Simulation summary

Calculations on dissociation of adsorbed SiH2Cl2 into SiH2Cl* and Cl* on Si-terminated Mo3Si(110) bearing 3.7 N(CH3)2 per nm² (1.35 nm² surface supercell) with r²SCAN+rVV10//rev-vdW-DF2 (remark: the same calculation in rev-vdW-DF2 missed its lab check on clean surfaces' barriers; the layer rearranges into a higher form than its reference, and a lower one may exist; the search may have missed a lower arrangement of the layer) yield an energy barrier for the surface reaction from the adsorbed initial state of 0.40 eV, a reverse activation energy relative to the separately adsorbed products of 0.23 eV, an E_a,app (from the gas-phase reactant) of -1.04 eV and a ΔΔE_TS (covered − clean, each vs. gas phase) of 0.31 eV. With HSE06 on r²SCAN+rVV10 geometries, we obtain for P21/c Hf0.5Zr0.5O2 with 3.12% of the cations replaced by Zn and 3.12% by W (fully relaxed, single Hf15Zr15ZnWO64 SQS) (remark: not checked against measurements) a total energy difference with respect to the polar Pca2_1 polymorph of -60.3 meV per formula unit. With HSE06 on r²SCAN geometries, we obtain for GaP (F-43m) with Si on 6.25% of the Ga sites (1.5×10²¹ cm⁻³) (periodic array of neutral dopants, at the undoped r2SCAN lattice, no spin-orbit coupling) (remark: this method missed its lab check; the sampled k-points may miss some valleys) a Fermi energy E_F above the valence-band maximum (VBM) of 2.502 eV, a m*_e,opt of 0.412 m₀ and a bare free-carrier plasmon energy of 2.27 eV. Calculations on initially bare Rh(111), after adsorbing 12.1 I per nm² (0.75 nm² cell) with r²SCAN+rVV10 (remark: a rebuilt layer, which a real surface needn't reach; r2SCAN+rVV10's magnetism here may be an artefact) yield a Bader charge state (average net charge) of newly added I attached to 1 Rh of -0.23 e and a mean I-Rh bond length for added iodine bonded to 1 Rh of 2.647 Å. With DD-PBE0 on HSE06 geometries, we obtain for the complex formed by a scandium-for-aluminum substitution and a sulfur-for-nitrogen substitution (ScAl–SN) in aluminum nitride (AlN) (charge 0, spin 1/2, about Cs symmetry, nucleus: Sc with 4 N at 2.05 to 2.46 Å and 1 S at 2.39 Å, part of the defect and with the most spin) a net spin within the atom's Voronoi cell of 0.533 electrons. With r²SCAN with half a core hole, we obtain for an O atom (neighbours Ga at 1.85 Å (which has 4 O), Ga at 1.92 Å (4 O), Ga at 2.01 Å (5 O), Zn at 2.22 Å (4 O); 2.58 Å from the defect) at an O vacancy (charge +2; the missing O was bonded to 1 Ga and 3 Zn; nearest metals Ga at 2.1 Å, Zn at 2.2 Å, Zn at 2.2 Å, Zn at 2.2 Å and Ga at 3.0 Å) in amorphous Ga-Zn oxide (Ga:Zn = 1:1) (1 eV broadening, energy scale calibrated to ZnO's measured peak) (remark: not checked against measurements; a learned potential made the glass; includes a lasting rearrangement of the glass) an oxygen K-edge photoabsorption cross section at peak 1 of 2 of 1.35 Mb and an O K-edge XANES peak height (absolute cross section, 2nd of 2 peaks) of 1.29 Mb. With PBE0-D3(BJ)/SMD//B3LYP-D4, we obtain for OH⁻ attack on SiH(SiH3)(OH)-H (a cluster representing silicon) with Si–H cleavage in water (associative attack at 1 molar etchant, with 3 more water molecules included explicitly) (remark: this method missed its lab check) a Δ‡G at 25 °C (greatest increase from the reactants or any preceding local minimum) of 53.6 kJ mol⁻¹ and a log₁₀(k_TST/s⁻¹) per bond (25 °C, [etchant] = 1 M) of 3.4. Calculations on a phosphorus-for-oxygen substitution (PO) in monoclinic gallium oxide (O site with Ga coordination number 4 and average bond distance 2.01 Å, supercell moment 0 μB for charge +5, 1 μB for charge +4) with DD-r²SCAN (remark: it has rearranged away from the named sites; the same atoms are lower as another defect; one charge is never the lowest (negative U); an unsure charge correction; the carrier changes its orbital on the way; from an extrapolated curve; such barriers missed their lab check, and real ones can be far lower) yield a classical barrier for electron capture at charge state +5 (configuration-coordinate diagram) of 0.00 eV and an E_b (Marcus), electron capture, q = +5 of 0.00 eV.